Simulation summary

B2GP-PLYP-D3(BJ)//ωB97X-D3(BJ) predicts that the vapor-phase elimination of atomic O from TaO(OH)2 to give Ta(OH)2 (remark: not checked against measurements; a ground state's spin is unsure; spin-contaminated) has a ΔE_diss(0 K) of 7.98 eV.
r²SCAN+rVV10 gives the reaction Ta(NMe2)5 → Ta(NMe2)4* + NMe2* (Ta(NMe2)5 = pentakis(dimethylamido)tantalum) at a full inhibitor layer of bis(dimethylamino)dimethylsilane (bound by SiMe2(NMe2)2 → SiC4H12N* + C2H6N*; 1.3 per nm²) on bare tungsten(110) (A = 1.48 nm² per cell) (remark: not checked against measurements; a product has no bond to the surface, and might desorb; the inhibitors move aside, over an unknown barrier) a final-state energy with products adsorbed, relative to reactants at infinite separation of 0.40 eV.
r²SCAN-D4//PBE0-D3(BJ) predicts that the gas-phase reaction AlH2(NEtMe) → AlH2(NHMe) + C2H4 (remark: not checked against measurements) has an enthalpy of activation at 298 K (one step) of 300.2 kJ/mol.
HISS predicts that a N dopant on an O site in monoclinic hafnium dioxide (O site in a shell of 3 Hf, mean radius 2.08 Å, charge states +2 and +1 with net moments of 1 μB and 0 μB respectively, the +1 state being metastable) (remark: it has rearranged away from the named sites; one charge is never the lowest (negative U); such values missed their lab check) has an emission FWHM at 0 K for electron capture in charge state +2 of 0.47 eV.
r²SCAN molecular dynamics predicts that the recoil ejection of Si from the surface of clean (100) surface of silicon with buckled dimers in a p(2×2) arrangement (kick 25° from the outward normal at a random open azimuth to the Si atom, which has 3 Si-Si bonds to the surface and is outermost, 1.18 nm² cell at 0 K) (remark: this method missed its lab check on differences between elements' cohesive energies; from the kinematics of one elastic head-on hit from behind, so not a sputtering threshold) has a min. He ion impact energy for threshold recoil of 21.3 eV, a min. Ne ion impact energy for threshold recoil of 9.56 eV, a min. Ar ion impact energy for threshold recoil of 9.60 eV, a min. Kr ion impact energy for threshold recoil of 12.4 eV, a min. Xe ion impact energy for threshold recoil of 16.0 eV and a threshold electron energy for knock-on ejection of 108 keV.
PBEsol gives the band of the antisymmetric Si-H stretch of SiH3 bonded to Si (4 modes per cell) at the reacting site after the step Si2H6(g) → SiH3* + SiH3* (at the two atoms of one dimer (bare Si and bare Si)) on otherwise H-covered Si0.5Ge0.5(001)-2×1 (2.5 nm² cell) (remark: not checked against measurements; the product may have lower forms; rough, from few k-points) an IR intensity per cell summed over both in-plane directions of 340 km/mol.
ωB97X-D3(BJ) gives gaseous WF6(PMe3)⁺ (doublet, in loosely held pieces, cation of: hexafluoro(trimethylphosphine)tungsten) a minimum W-F distance of 1.806 Å and a W–P distance of 4.546 Å.
HISS + transition-state theory with r²SCAN prefactors predicts that interstitial H in amorphous InGaZnO4 of low density (5.53 g/cm³) (168-atom sample no. 8) (remark: a learned potential made the glass; the activation energy is too high, to judge by measurements) has a common logarithm of the defect's effective diffusion coefficient in cm² s⁻¹, 100 °C, EF = EC, trapping at charge -1 included of -22.1, a common logarithm of the defect's effective diffusion coefficient in cm² s⁻¹, 200 °C, EF = EC, trapping at charge -1 included of -17.6, a common logarithm of the defect's effective diffusion coefficient in cm² s⁻¹, 300 °C, EF = EC, trapping at charge -1 included of -14.7 and a common logarithm of the defect's effective diffusion coefficient in cm² s⁻¹, 400 °C, EF = EC, trapping at charge -1 included of -12.7.
harmonic transition-state theory on optB88-vdW//rev-vdW-DF2 gives the reaction Sc(MeCp)* → Sc* + (MeCp)* on Al/Sc-terminated Al3Sc(111) (remark: the same calculation in rev-vdW-DF2 missed its lab check on barriers; a much lower path may exist; DFT didn't follow the whole path) a log10(k1/s⁻¹), forward step, T = 200 °C of -8.9, a log10(k1/s⁻¹), forward step, T = 300 °C of -5.1, a log10(k1/s⁻¹), forward step, T = 400 °C of -2.5 and a log10 of the backward rate constant in site⁻¹ s⁻¹ at 300 °C and unit coverages of 6.8.
r²SCAN-D4/SMD//B3LYP-D4 gives the aqueous reaction of HF plus H3O⁺ with B(OH)F-OSi(OH)3 (a cluster representing borosilicate glass) that breaks the B-O bond (with 3 extra water molecules treated explicitly, 1 mol L⁻¹ preassembled etchant, via an associative pathway) (remark: this method missed its lab check; rough, as its top isn't a saddle) a Gibbs free energy of activation ΔG‡ at 25 °C for the greatest climb from the reactants or any previously reached minimum (whether or not on the path) of 45.6 kJ/mol and a log10 of the per-bond transition state theory rate in s⁻¹ at 25 °C with 1 M preformed etchant complex of 4.8.
RPBE//r²SCAN+rVV10 predicts that the etch reaction LaF3(s) + Hhfac(g) → LaF2(hfac)(g) + HF(g) of bulk LaF3 [P-3c1] (remark: only r2SCAN+rVV10 has a lab check's verdict) has an overall reaction energy per removed atom of 2.05 eV.
r2SCAN predicts that NaCl-type GaN with 8.33% Zn and 8.33% Zr substitution on the cation sublattice (fully relaxed Ga40Zn4Zr4N48 supercell, one special quasi-random structure) (remark: the same calculation in r2SCAN+rVV10 missed its lab check) has a total energy difference with respect to the wurtzite phase of 745.4 meV per formula unit.
ωB97M-V with measured sublimation enthalpies and rev-vdW-DF2's formation energy of the solid predicts that the reaction MoI4(gas) + 6 SiH2I2(gas) ⟶ MoSi2(solid) + 4 SiI4(gas) + 6 H2(gas) (remark: this method missed its lab check) has a ΔHr at 298 K of -4.38 eV.
optB86b-vdW on r²SCAN geometries gives Zn migration by the vacancy mechanism in RuAl [Pm-3m] (on Al's site, paired with a vacancy of Al, rich limits set by the pure elements or spontaneous vacancies, ignoring other compounds) (remark: the same calculation in r2SCAN missed its lab check; a structure wasn't relaxed in its final electronic state; an upper bound; the vacancy wasn't relaxed in its final electronic state; diffusion in real samples may be far faster) a Q with thermal equilibrium vacancies (Ru-rich limit) of 5.34 eV and a Q with thermal equilibrium vacancies (Al-rich limit) of 6.60 eV.
CCSD(T)//ωB97X-D3(BJ) predicts that the gas-phase dissociative electron attachment e⁻ + Mo(NH2)4 → Mo(NH2)3⁻ + NH2 (remark: not checked against measurements; spin-contaminated) has a 0 K thermochemical limit for the reaction of 2.62 eV.
r2SCAN predicts that Cl on O's site in a stack of monoclinic HfO2(010) between Pt(111) electrodes (2.1 Å from the electrode's outer plane at interface 1, at a site bonded to 2 Hf + 1 Pt, 9.4×10¹³ per cm²) (remark: one site in one model; only its sign was checked against measurements) has an electron barrier shift (positive for an increase in effective work function) of -0.24 eV.
r2SCAN predicts that 1/2[1-10](111) slip in gallium(III) phosphide [F-43m] (on the shuffle plane, electron density ne = 2×10²⁰ /cm³ (free carriers)) (remark: not checked against measurements) has an unstable stacking energy, atoms relaxed only perpendicular to the fault plane of 1508 mJ/m², a normalized displacement at the GSFE curve maximum, with atoms relaxed only normal to the fault plane of 0.5 and a τ_max (relaxed only along the normal) of 13.02 GPa.
r²SCAN+rVV10 on rescaled rev-vdW-DF2 geometries gives substitutional Si at a site 0.7 Å below the Ru(10-10) surface (remark: the same calculation in rev-vdW-DF2 missed its lab check on pure metals) a Si_Ru defect formation energy with chemical potentials from solid Si and solid Ru of -1.65 eV and an energy change on moving the impurity to this site from an equivalent site 4.6 Å below the surface of -1.29 eV.
transition-state theory with Eckart tunneling on ωB97M-V//ωB97X-D3(BJ) gives the gas-phase addition WO2Cl2 + SiH4 → W(SiH3O)(OH)Cl2 (remark: not checked against measurements; needs a change of spin, so may be far slower; may be far slower at low pressure; a path in another spin may be far faster; strong spin-orbit coupling is left out) a common logarithm of the limiting high-pressure second-order rate constant in cm³/(molecule·s) at 100 °C via the singlet pathway of -43.8, a common logarithm of the limiting high-pressure second-order rate constant in cm³/(molecule·s) at 200 °C via the singlet pathway of -37.5, a common logarithm of the limiting high-pressure second-order rate constant in cm³/(molecule·s) at 300 °C via the singlet pathway of -33.3 and a common logarithm of the limiting high-pressure second-order rate constant in cm³/(molecule·s) at 400 °C via the singlet pathway of -30.3.
ωB97M-V//ωB97X-D3(BJ) predicts that the gas-phase dissociative electron attachment e⁻ + Ir(Me-amd)(CO)2 → Ir(CO)2⁻ + Me-amd (Me-amd: N,N'-dimethylacetamidinato) (remark: not checked against measurements) has a 0 K thermochemical limit for the reaction of 2.55 eV.
transition-state theory on optB88-vdW//r²SCAN+rVV10 (no better than guessing on published processes) predicts that the initial uptake of tricarbonyl(1,3-cyclohexadiene)ruthenium after the inhibitor bis(dimethylamino)dimethylsilane (100 Pa; a layer with a one-molecule gap in each cell wherever it stays) on bare TiN(100) against amorphous SiO2 terminated by 4.1 OH per nm² (P_prec = 10 Pa) (remark: r2SCAN+rVV10 missed its lab check on sticking probabilities; first steps on ideal surfaces, not a film's selectivity; one patch of a glass that a learned potential made; the limits are for a further step that takes 1 s or no time; the slab has a lower form; this approach missed its lab check on selectivity; uptake on SiO2 may be too high; uptake on TiN(100) is rough) has a lower-bound log₁₀ uptake-rate ratio, TiN(100)/SiO2, at 150 °C of 8.3, a lower-bound log₁₀ uptake-rate ratio, TiN(100)/SiO2, at 250 °C of 6.8, a lower-bound log₁₀ uptake-rate ratio, TiN(100)/SiO2, at 350 °C of 5.7, an upper estimate of the log10 relative uptake rate, TiN (100) versus SiO2, at 150 °C of 11.1, an upper estimate of the log10 relative uptake rate, TiN (100) versus SiO2, at 250 °C of 8.0 and an upper estimate of the log10 relative uptake rate, TiN (100) versus SiO2, at 350 °C of 8.5.
PBEsol on HSE06 geometries gives interstitial Zr in monoclinic ZrO2 [P21/c] (charge -1, spin 1/2, about C1 symmetry, nucleus: O with 4 Zr at 2.14 to 2.26 Å, 2.15 Å from the atom with the most spin) (remark: the sign means little, as η is near 1) an e²qQ/h for ¹⁷O of -0.63 MHz.
collision theory for hard spheres 5 Å across predicts that the gas-phase oxidative addition Rh(EtCp) + SiH4 → RhH(EtCp)(SiH3) (remark: not checked against measurements; no saddle was found, and the real rate may be far lower; needs a change of spin, so may be far slower; may be far slower at low pressure) has a log₁₀ k∞ at 100 °C (upper limit, singlet PES, k∞ in cm³ molec⁻¹ s⁻¹) of -9.4, a log₁₀ k∞ at 200 °C (upper limit, singlet PES, k∞ in cm³ molec⁻¹ s⁻¹) of -9.3, a log₁₀ k∞ at 300 °C (upper limit, singlet PES, k∞ in cm³ molec⁻¹ s⁻¹) of -9.3 and a log₁₀ k∞ at 400 °C (upper limit, singlet PES, k∞ in cm³ molec⁻¹ s⁻¹) of -9.2.
RPBE-D3//r²SCAN+rVV10 predicts that acetic acid adsorbed on amorphous SiO2 with 4.1 F per nm² (adsorbed without dissociation, 0.69/nm²) (remark: not checked against measurements; one small patch, and a learned potential made the glass; the surface is metastable, as it has a lower form) has an Ead (negative values indicate attraction to the surface) of -0.39 eV.
one-shot HSE06 on r²SCAN+rVV10 orbitals and geometries predicts that a free-standing (100) film of 8 cation layers cut from rock salt (Fm-3m) MgO (2×2 cell, with 2 H2O taken up on each face per 35 Å² cell) (remark: not checked against measurements) has an energy relative to the bulk rock salt (Fm-3m) phase and free H2O at 0 K of 64.6 meV per cation.
PBE0-D3(BJ) gives gaseous CF4 a C-F bond length of 1.32 Å.
PBE0-D3(BJ)//ωB97X-D3(BJ) gives electron-impact cracking of CH2FCN gas to CHFCN⁺ + H + 2e⁻ (parent molecule: fluoroacetonitrile) a 0 K thermochemical limit for the reaction of 13.64 eV.
ωB97X-D3(BJ) gives gaseous Rh(EtCp)(CO)⁺ (doublet, cation of: carbonyl(ethylcyclopentadienyl)rhodium) a minimum center–ligand bond length r(Rh–C) of 1.962 Å, a longest centre–ligand distance r_max(Rh–C) of 2.248 Å and a C-Rh-EtCp angle of 129 degrees.
transition-state theory on r²SCAN+rVV10 gives the reaction RuO4 → RuO3* + O* at a full inhibitor layer of pivalic acid (bound by tBuCOOH → C5H9O2* + ½ H2; 3.4 per nm²), less one molecule per cell, on bare Cu(111) (1.48 nm² cell, gas at 10 Pa) (remark: not checked against measurements; the inhibitors move aside, over an unknown barrier; the product can fall back, so it assumes a further step that takes 1 s; with estimated vibrations) a log10 of the site-normalized net reaction rate in s⁻¹ at 150 °C, with competing channels neglected of -7.6, a log10 of the site-normalized net reaction rate in s⁻¹ at 250 °C, with competing channels neglected of -6.0 and a log10 of the site-normalized net reaction rate in s⁻¹ at 350 °C, with competing channels neglected of -4.9.
ωB97M-V/SMD//B3LYP-D4 predicts that the HF pathway for Si–N cleavage of the SiO_xN_y model cluster Si(OSiH3)(NH2)2-NHSiH3 in water (microsolvated by 3 extra waters, 1 mol/L etchant, associative route) (remark: this method missed its lab check; probably overstates the barrier, as another protonated group would leave first; ωB97M-V's Si-N barriers are far below those from measured etch rates) has a ΔG‡ at 25 °C (maximum rise in G from the reactants or any prior minimum) of 68.4 kJ/mol, a log10 of the Eyring rate constant per bond (s⁻¹) at 25 °C and 1 M etchant of 0.8 and a common logarithm of the per-bond second-order rate constant k2 in L mol⁻¹ s⁻¹ (Eyring theory, 25 °C, infinite dilution) of 8.1.
HSE06-D3(BJ)//r²SCAN+rVV10 gives the reaction GeH2* → GeH* + H* (decomposition of an adsorbed fragment; the group's H moves to a surface Ge atom that is two bonds from its site) bridging the two atoms of one dimer (Ge and Ge) on otherwise clean Ge(001)-2×1 (2.56 nm² cell) (remark: r2SCAN+rVV10 missed its lab check on barriers) an E_act of 1.14 eV and a reverse reaction barrier of 1.21 eV.
r²SCAN-D4//ωB97X-D3(BJ) predicts that the gas-phase dissociative electron attachment e⁻ + ZnCl(NEt2) → Zn(NEt2) + Cl⁻ (remark: not checked against measurements) has a 0 K thermochemical limit for the reaction of 1.05 eV.